DFT results

## ZnZrS (space group P4/nmm, no. 129)
HSE results
magnetization M: 0.00 μ_B/atom

## In2WN4 (space group R-3, no. 148)
r²SCAN results
magnetization M: 0.00 μ_B/atom